Calculated properties

Task: estimate the B2GP-PLYP-D3(BJ)//ωB97X-D3(BJ) result for the reaction HfF2Cl2(g) + e⁻ → HfFCl2⁻(g) + F(g) (remark: not checked against measurements).
Answer: thermochemical threshold energy at 0 K 5.55 eV

Task: estimate the B2GP-PLYP-D3(BJ)//ωB97X-D3(BJ) result for the gas-phase ion-pair formation e⁻ + (CH2SiH2)3 → C3H11Si3⁺ (SMILES [CH]1[SiH2]C[SiH2]C[SiH2]1) (rearranged) + H⁻ + e⁻ (parent molecule: 1,3,5-trisilacyclohexane) (remark: not checked against measurements).
Answer: thermochemical threshold energy at 0 K 9.47 eV

Task: estimate the PBE0-D3(BJ)//ωB97X-D3(BJ) result for the gas-phase dissociative ionization e⁻ + TeH(OSiMe3) → Te(OSiMe3)⁺ + H + 2 e⁻ (remark: not checked against measurements).
Answer: thermochemical threshold energy at 0 K 10.34 eV

Q: What does ωB97M-V//ωB97X-D3(BJ) give for the production of NH2⁻ plus Sn(NH2)2 by dissociative attachment of a free electron to vapor-phase Sn(NH2)3 (remark: not checked against measurements)?
A: The thermochemical threshold energy at 0 K is 0.55 eV.

Task: estimate the ωB97M-V//ωB97X-D3(BJ) result for electron-impact ion-pair formation from gas-phase Rh(PH3) giving PH3⁺ + Rh⁻ (remark: not checked against measurements; an atom's spin-orbit lowering may be too small).
Answer: thermochemical threshold energy at 0 K 10.75 eV

Task: estimate the r2SCAN-D4//ωB97X-D3(BJ) result for the gas-phase dissociative electron attachment e⁻ + RhCp(CO)(SMe2) → Rh(CO)(SMe2) + Cp⁻ (remark: not checked against measurements).
Answer: thermochemical threshold energy at 0 K 1.75 eV

Task: estimate the ωB97M-V//ωB97X-D3(BJ) result for the gas-phase dissociative ionization e⁻ + Hnacnac → CH3NC(CH3)CHC(CH3)NH⁺ (rearranged) + CH3 + 2 e⁻ (parent molecule: N,N'-dimethyl-2,4-pentanediimine (enamine)).
Answer: thermochemical threshold energy at 0 K 7.79 eV

Q: What does r2SCAN-D4//ωB97X-D3(BJ) give for the gas-phase ion-pair formation e⁻ + RuCpCl(CO) → RuCl(CO)⁻ + Cp⁺ + e⁻ (remark: not checked against measurements)?
A: The thermochemical threshold energy at 0 K is 9.63 eV.

Q: What does B2GP-PLYP-D3(BJ)//ωB97X-D3(BJ) give for H⁺ fragment ion production via e⁻ + PH2(NH2) → PH(NH2) + H⁺ + 2e⁻ in the gas phase (remark: not checked against measurements; a structure keeps a stray imaginary mode)?
A: The thermochemical threshold energy at 0 K is 16.66 eV.

Task: estimate the CCSD(T)//ωB97X-D3(BJ) result for the gas-phase dissociative ionization e⁻ + AlH2(tBu) → AlH2⁺ + tBu + 2 e⁻ (remark: not checked against measurements).
Answer: thermochemical threshold energy at 0 K 10.05 eV

Task: estimate the r2SCAN-D4//ωB97X-D3(BJ) result for the gas-phase dissociative electron attachment e⁻ + SMe → CH3 + S⁻ (parent molecule: methanethiyl radical) (remark: not checked against measurements).
Answer: thermochemical threshold energy at 0 K 0.92 eV

Task: estimate the B2GP-PLYP-D3(BJ)//ωB97X-D3(BJ) result for the gas-phase ion-pair formation e⁻ + Hf(NMe2)(OH)2 → Hf(NMe2)(OH)⁺ + OH⁻ + e⁻ (remark: not checked against measurements).
Answer: thermochemical threshold energy at 0 K 9.77 eV

Task: estimate the CCSD(T)//ωB97X-D3(BJ) result for the gas-phase dissociative ionization e⁻ + Ta(O)Me2 → TaMe2⁺ + O + 2 e⁻ (remark: not checked against measurements).
Answer: thermochemical threshold energy at 0 K 15.02 eV

Q: What does PBE0-D3(BJ)//ωB97X-D3(BJ) give for electron-impact cracking of HfCl(OH)2 gas to HfCl(OH)⁺ + OH + 2e⁻ (remark: not checked against measurements)?
A: The thermochemical threshold energy at 0 K is 12.47 eV.

Q: What does ωB97M-V//ωB97X-D3(BJ) give for the gas-phase ion-pair formation e⁻ + TiCpF2 → TiCpF⁺ + F⁻ + e⁻ (remark: not checked against measurements)?
A: The thermochemical threshold energy at 0 K is 9.19 eV.

Task: estimate the PBE0-D3(BJ)//ωB97X-D3(BJ) result for the gas-phase dissociative electron attachment e⁻ + AsCl2(NEtMe) → AsCl2⁻ + NEtMe (remark: not checked against measurements; a ground state's spin is unsure).
Answer: thermochemical threshold energy at 0 K 0.79 eV